Calculated properties

α-cristobalite SiO2(101) surface with 4.9 single silanol groups per nm², band of the Si-O stretch of OH bonded to Si (mixed with the bend of OH bonded to Si; motion of the slab's own bonds; the lower in wavenumber of 2 such; 2 modes per cell) at the reacting site before the step O-MoCl4* + H2O → O-MoCl3(OH)* + HCl (earlier: MoCl5 binds at O-H and loses Cl as HCl), cell area 1.6 nm² | rev-vdW-DF2 (remark: not checked against measurements) | infrared intensity per cell for polarization perpendicular to the surface: 17 km/mol
H/Si(001)-(2×1) (fully covered apart from the reacting sites), band of the symmetric Si-H stretch of SiH3 bonded to Ge (2 modes per cell) at the reacting site after the step Si2H6(g) → SiH3* + SiH3* (at the two atoms of one dimer (bare Ge and bare Ge)), cell area 2.4 nm² | r2SCAN+rVV10 (remark: not checked against measurements; this method's intensities are noisy on Si and Ge, and weak ones by twofold or more; the product may have lower forms) | infrared intensity per cell for polarization perpendicular to the surface: 49 km/mol
β-Si3N4(0001) surface terminated with 6.0 NH2 and 6.0 NH per nm², band of the symmetric N-H stretch of weakly hydrogen-bonded NH2 bonded to Si (one mode per cell) at the reacting site after the step N-MoCl4* + NH3 → N-MoCl3(NH2)* + HCl (earlier: MoCl5 binds at N-H and loses Cl as HCl; one surface proton had also moved), cell area 1.5 nm² | DFT-PBEsol (remark: not checked against measurements; the product may have lower forms) | infrared intensity per cell for polarization perpendicular to the surface: 0.2 km/mol